Calculated properties

| Crystal | System | Method | Mean bond length ⟨d(Mg–N)⟩ [Å] | Mean Mg–Mg distance across the bridging ligands [Å] | Nearest H–H distance between neighbouring molecules [Å] | Closest intermolecular C···H contact [Å] | Nearest C–C distance between neighbouring molecules [Å] |
|---|---|---|---|---|---|---|---|
| solid Mg2(C8H17N2)4 (C8H17N2 has SMILES CC[N-]C(C)=NC(C)(C)C) | molecular crystal, space group P21/c, 4 formula units per primitive cell, an ordered model of a disordered crystal | rev-vdW-DF2 | 2.170 | 3.016 | 2.20 | 2.83 | 3.58 |